Within PBE, Sn3SiC4 (P-43m, No. 215) (remark: doubtful: it includes the strain energy of another functional's geometry) is found to have a formation energy of 0.6 eV per atom.

WVS4 (P-3m1) was studied in PBE+D3(BJ), where its density of states within about 0.4 eV of the Fermi level equals 0.279 states/eV per atom, its spin polarisation near the Fermi level equals -18.46 % and its largest spin moment on one atom equals 0.714 μB.

CoNi2Cu (Cmmm) was studied in LDA, where its density of states within about 0.2 eV of the Fermi level equals 1.347 states/eV per atom, its mean Fermi velocity equals 2.200 10⁵ m/s, its spin polarisation near the Fermi level equals -72.42 % and its largest spin moment on one atom equals 1.593 μB.

Within SevenNet-l3i5 (machine-learned potential), NaZnCO3F (P-6m2, No. 187) is found to have a formation energy of -1.7 eV per atom.

Within PBEsol, W6PtCo intermetallic (Pm-3, No. 200) is found to have a calculated band gap of 0.0 eV.

Within PBE, ZrFe6Al6 intermetallic (Immm, No. 71) is found to have a formation energy of -0.4 eV per atom.

A sheet of MoSe2 was studied in PBEsol, where its hole mass (harmonic mean over directions) equals 0.640 m_e.

Within HSE06@PBE, the cesium rubidium bromide CsRbBr2 (R-3m, No. 166) is found to have a calculated band gap of 5.3 eV.